Calculated properties

At the r²SCAN level, the (101) surface of Hg2SiTe4 (I-42m, #121) (5.6 Å thick film) shows a surface energy of 0.1 J/m2.
According to r²SCAN, the (110) surface of NiCuAl2 (Fm-3m, #225) (4.1 Å thick film) has a surface energy of 1.5 J/m2.
At the GGA-PBEsol level, the (11-20) surface of Nb3PdS6 (R-3, #148) (11.6 Å thick film) shows a surface energy of 0.5 J/m2.
According to HSE, the (11-20) surface of InB3N4 (P3m1, #156) (5.5 Å thick film) (remark: doubtful: the cells may differ in a second way, such as a distortion that only some of them made, so their differences needn't come from the stated change) has a surface energy of -2.1 J/m2.
According to r²SCAN+SOC, the (010) surface of TaNbMoP3 (Cm, #8) (9.8 Å thick film) (remark: doubtful: it includes the strain energy of another functional's geometry) has a surface energy of 2.5 J/m2.
At the r²SCAN+SOC level, the (111) surface of MgPt3 (Pm-3m) (4.5 Å film) shows a surface energy of 1.7 J/m2.
At the HSE level, the (110) surface of IrCo7Ni2 (C2/m, #12) (9.8 Å thick film) (remark: doubtful: it includes the strain energy of another functional's geometry) shows a surface energy of 2.0 J/m2.
According to PET-OMat-S (machine-learned potential), the (10-10) surface of Nb2C (P-3m1) (8.1 Å film) has a surface energy of 2.7 J/m2.
At the HSE level, the (100) surface of Ca2MoO5 (C2, #5) (4.3 Å thick film) shows a surface energy of 1.3 J/m2.
According to r²SCAN, the (100) surface of BaMg2AuAg (I4mm, #107) (4.5 Å thick film) has a surface energy of 0.7 J/m2.
According to DFT-LDA, the (010) surface of oP10-FeB4 (10.5 Å thick film) (remark: doubtful: it includes the strain energy of another functional's geometry) has a surface energy of 4.1 J/m2.
According to HISS, the (10-10) surface of TlAlMo2O8 (P-3m1) (4.8 Å film) (remark: doubtful: it includes the strain energy of another functional's geometry) has a surface energy of 2.1 J/m2.
At the r²SCAN level, the (10-10) surface of MgSn5 (P-62m) (4.9 Å film) shows a surface energy of 0.3 J/m2.
According to r²SCAN, the (110) surface of MgTi2Nb (P4/mmm, #123) (9.3 Å thick film) has a surface energy of 1.8 J/m2.
According to GGA-PBEsol, the (11-20) surface of LaYCu2O4 (P-3m1, #164) (9.2 Å thick film) has a surface energy of 0.8 J/m2.
At the HSE level, the (110) surface of Pt4AuCu (P4/mmm, #123) (3.9 Å thick film) (remark: doubtful: it includes the strain energy of another functional's geometry) shows a surface energy of 1.9 J/m2.
At the GGA-PBEsol level, the (11-20) surface of Ga4AlAs4Sb (R3m, #160) (8.1 Å thick film) shows a surface energy of 0.6 J/m2.
According to PET-OMAD-S (machine-learned potential), the (100) surface of AgAl (P4/nmm) (8.6 Å film) has a surface energy of 1.2 J/m2.
According to r²SCAN, the (010) surface of Ta3TiC3Si (Cm, #8) (4.6 Å thick film) has a surface energy of 3.1 J/m2.
At the HSE level, the (110) surface of ScTiNi2 (P4/mmm, #123) (4.3 Å thick film) (remark: doubtful: it includes the strain energy of another functional's geometry) shows a surface energy of 1.5 J/m2.
According to DFT-LDA, the (001) surface of Fe2Al3 (I4/mmm) (21.4 Å film) (remark: doubtful: it includes the strain energy of another functional's geometry) has a surface energy of 1.3 J/m2.
At the MACE-MPA-0 (machine-learned potential) level, the (101) surface of Sc3GeN (P4/mbm, #127) (7.1 Å thick film) shows a surface energy of 1.5 J/m2.
At the HSEsol level, the (100) surface of Zr3B4 (Immm, #71) (8.0 Å thick film) (remark: doubtful: it includes the strain energy of another functional's geometry) shows a surface energy of 3.3 J/m2.
According to GGA-PBEsol, the (11-20) surface of NaBeSb (P63/mmc, #194) (6.2 Å thick film) has a surface energy of 0.8 J/m2.
At the r²SCAN level, the (11-20) surface of KCdBiCl6 (P312, #149) (3.5 Å thick film) shows a surface energy of 0.2 J/m2.
According to HSEsol, the (100) surface of BaSrCdAs2 (Cmc21, #36) (6.7 Å thick film) (remark: doubtful: it includes the strain energy of another functional's geometry) has a surface energy of 0.9 J/m2.
According to HSE, the (110) surface of TaMo3 (Fm-3m, #225) (11.2 Å thick film) (remark: doubtful: it includes the strain energy of another functional's geometry) has a surface energy of 3.2 J/m2.
According to r²SCAN, the (001) surface of TiSe2 (Fd-3m, #227) (7.5 Å thick film) has a surface energy of 0.4 J/m2.
According to GGA-PBEsol, the (10-10) surface of Ti3Ni3Ge2Si (P-62m, #189) (5.3 Å thick film) has a surface energy of 2.5 J/m2.
According to HSE, the (10-10) surface of Ta2RuAl3 (P63/mmc) (4.4 Å film) (remark: doubtful: it includes the strain energy of another functional's geometry) has a surface energy of 2.1 J/m2.
At the rVV10 level, the (010) surface of Pt2B (Fddd) (10.7 Å film) (remark: doubtful: it includes the strain energy of another functional's geometry) shows a surface energy of 1.6 J/m2.
At the PET-OMat-S (machine-learned potential) level, the (100) surface of AgCuIn2Te4 (I-42m) (9.5 Å film) shows a surface energy of 0.6 J/m2.